crystal & symmetry & case & theory & mean outward displacement of first-shell atoms from the defect site [angstrom] & largest displacement magnitude among host-lattice atoms [angstrom] \\
\hline
ZnN2H4Se & P2_1, #4 & neutral nitrogen-on-selenium antisite defect (N_Se), 32-atom simulation cell & GGA-PBEsol & -0.110 & 0.344 \\